gas-phase dissociative electron attachment e⁻ + Si(NMe2)3(OEt) → Si(NMe2)3⁻ + OEt by r2SCAN-D4//ωB97X-D3(BJ) (remark: not checked against measurements; a structure keeps a stray imaginary mode) → thermodynamic threshold energy at 0 K 3.91 eV
the gas-phase dissociative electron attachment e⁻ + TeMeBr → TeMe + Br⁻ by r2SCAN-D4//ωB97X-D3(BJ) (remark: not checked against measurements) → thermodynamic threshold energy at 0 K -1.13 eV
the gas-phase dissociative electron attachment e⁻ + GeH2(tBu) → GeH2⁻ + tBu by CCSD(T)//ωB97X-D3(BJ) (remark: not checked against measurements) → thermodynamic threshold energy at 0 K 0.80 eV
the gas-phase dissociative electron attachment e⁻ + WCl3Br → WCl2Br + Cl⁻ by PBE0-D3(BJ)//ωB97X-D3(BJ) (remark: not checked against measurements) → thermodynamic threshold energy at 0 K 0.35 eV
EI fragmentation of gaseous Al(PH3) to Al⁺ (Al(PH3) + e⁻ → Al⁺ + PH3 + 2e⁻) by B2GP-PLYP-D3(BJ)//ωB97X-D3(BJ) (remark: not checked against measurements) → thermodynamic threshold energy at 0 K 6.19 eV
gas-phase dissociative ionization e⁻ + InCl2(NEt2) → InCl2⁺ + NEt2 + 2 e⁻ by PBE0-D3(BJ)//ωB97X-D3(BJ) (remark: not checked against measurements) → thermodynamic threshold energy at 0 K 10.35 eV
gas-phase dissociative ionization e⁻ + SiCl4(NHMe2) → SiCl3(NHMe2) + Cl⁺ + 2 e⁻ by PBE0-D3(BJ)//ωB97X-D3(BJ) (remark: not checked against measurements) → thermodynamic threshold energy at 0 K 17.06 eV
gas-phase dissociative ionization e⁻ + Te(NH2)(NEtMe) → Te(NH2) + NEtMe⁺ (rearranged) + 2 e⁻ by CCSD(T)//ωB97X-D3(BJ) (remark: not checked against measurements) → thermodynamic threshold energy at 0 K 7.13 eV
dissociative attachment process e + ZrH3Cl → H + ZrH2Cl⁻ in the gas phase by CCSD(T)//ωB97X-D3(BJ) (remark: not checked against measurements; a ground state's spin is unsure) → thermodynamic threshold energy at 0 K 2.02 eV
gas-phase dissociative ionization e⁻ + AlF3(OMe2) → AlF3 + Me2O⁺ + 2 e⁻ by B2GP-PLYP-D3(BJ)//ωB97X-D3(BJ) (remark: not checked against measurements) → thermodynamic threshold energy at 0 K 11.36 eV
dissociative attachment process e + Si(CF3)F → F + Si(CF3)⁻ in the gas phase by ωB97M-V//ωB97X-D3(BJ) (remark: not checked against measurements) → thermodynamic threshold energy at 0 K 4.57 eV
the gas-phase ion-pair formation e⁻ + SOCl2 → SCl2⁺ + O⁻ + e⁻ by CCSD(T)//ωB97X-D3(BJ) (remark: not checked against measurements) → thermodynamic threshold energy at 0 K 12.41 eV
gas-phase negative ion formation via e⁻ + MnH2 → MnH + H⁻ by PBE0-D3(BJ)//ωB97X-D3(BJ) (remark: not checked against measurements; a ground state's spin is unsure) → thermodynamic threshold energy at 0 K 2.29 eV
dissociative electron attachment to gas-phase CoCl2(py) yielding Cl⁻ and CoCl(py), py: pyridine by r2SCAN-D4//ωB97X-D3(BJ) (remark: not checked against measurements) → thermodynamic threshold energy at 0 K 0.13 eV
gas-phase ion-pair formation e⁻ + C5F12 → n-C3F7⁻ + C2F5⁺ + e⁻, parent molecule: perfluoropentane by r2SCAN-D4//ωB97X-D3(BJ) (remark: not checked against measurements) → thermodynamic threshold energy at 0 K 10.88 eV
the gas-phase dissociative electron attachment e⁻ + HNMe2 → CH2NHMe + H⁻, parent molecule: dimethylamine by ωB97M-V//ωB97X-D3(BJ) (remark: not checked against measurements) → thermodynamic threshold energy at 0 K 3.10 eV